Calculated properties

rev-vdW-DF2 predicts that H2(a) → 2 H(a) over Mo(321) predosed with Br to 7.2 atoms/nm² (1.11 nm² cell) has a dTS(H–H) of the breaking bond of 1.17 Å, a magnitude of the imaginary vibrational wavenumber at the saddle point, slab kept rigid of 932 cm⁻¹, a net Bader charge of the adsorbate at the transition state of -0.36 e and a ZPVE correction to the forward barrier height of -0.10 eV.
rev-vdW-DF2 predicts that the reaction H2* + I* → HI* + H* on Si/Ti-terminated Ti5Si3(0001) (remark: the program warned about an electronic state; the barrier may be too low, as DFT didn't follow the whole path) has a dTS(H–H) of the breaking bond of 1.93 Å, a H-I bond length in the transition state (forming bond) of 1.78 Å, a magnitude of the imaginary vibrational wavenumber at the saddle point, slab kept rigid of 54 cm⁻¹, a net Bader charge of the adsorbate at the transition state of -0.79 e and a ZPVE correction to the forward barrier height of -0.11 eV.